Crystal, Space group, System, Theory, Remark, Result
Ta(110) (clean surface), -, "surface Ta atom (bonded to 10 Ta, and to F and W of the adsorbate; level with the adsorbate-free surface's top heavy atom) beside reacted WF6 (split into F4W (on Ta) and 2 × F (on Ta)), areal coverage of 0.81 per square nanometer", r2SCAN on r2SCAN+rVV10 geometries, other products may be lower, "Bader effective charge of tantalum in the ground state 0.42 e; Bader charge on core-ionised Ta, counting the hole's positive charge -0.32 e"
"HfO2(001) (monoclinic, clean surface)", -, "Ta atom (in Cl4Ta; bonded to 4 Cl, and to 2 O of the surface) of reacted TaCl5 (split into Cl4Ta (on Hf and O) and Cl (on Hf)), areal coverage of 0.95 per square nanometer", r2SCAN on r2SCAN+rVV10 geometries, "the surface is metastable, as it has a lower form; other products may be lower", "Bader effective charge of tantalum in the ground state 2.68 e; Bader charge on core-ionised Ta, counting the hole's positive charge 2.43 e; Bader electron gain ΔN of the adsorbate in response to core ionization (overestimates the transferred charge) 0.49"
"metal-insulator-metal stack (amorphous Ta2O5, TiN(001) electrodes, O excess of 5.2 atoms/nm²)", -, Ta atom (bonded to 6 O at 1.87 to 2.18 Å; bonded to the added O; 3.2 Å into the amorphous Ta2O5 from the electrode's outer plane) at interstitial O (1.8 Å into the amorphous Ta2O5 from the electrode's outer plane) in a stack, DFT-r2SCAN, one small model of the interface; includes a wider rearrangement of the stack, Bader atomic charge Q_B(Ta) in the electronic ground state 3.03 e; number of extra electrons on the core-ionised atom in bands within approximately 1 eV of the Fermi level 0.37
"distorted, bare (100) slab of cubic TaN", -, "surface Ta atom (bonded to 5 N, and to N of the adsorbate; 0.5 Å below the adsorbate-free surface's top heavy atom; one of 2 alike) beside intact adsorbed Ta(NMe2)5, areal coverage of 0.65 per square nanometer", r2SCAN on r2SCAN+rVV10 geometries, "the thin slab distorts; the surface is metastable, as it has a lower form; partly dissociated, with a bond stretched by over 18%", "Bader effective charge of tantalum in the ground state 1.75 e; Bader charge on core-ionised Ta, counting the hole's positive charge 1.24 e"
amorphous Ta2O5 with 4.7 OH per nm², -, "surface Ta atom (bonded to 5 O, and to Cl of the adsorbate; 1.9 Å below the adsorbate-free surface's top heavy atom) beside reacted SiH2Cl2 (split into ClH2Si (on O) and Cl (on Ta)), coverage 0.79 per nm²", r2SCAN on r2SCAN+rVV10 geometries, "one small patch, and a learned potential made the glass; the surface is metastable, as it has a lower form; other products may be lower", "Bader effective charge of tantalum in the ground state 2.91 e; Bader charge on core-ionised Ta, counting the hole's positive charge 2.76 e"
Ir, "Fm-3m, #225", "cleavage along a (111) plane doped with Ta at Ir sites, Ta coverage 3.91 atoms nm⁻² or 1 per 4 primitive 1×1 cells, no net cell charge, cleavage through a 2.22 Å interlayer gap, Ta on the relaxed free surface after separation", DFT-r2SCAN, -, q_Bader(Ta) 1.62 e; d_min(Ta-Ir) 2.717 Å; height of tantalum relative to the outermost substrate atom 0.06 Å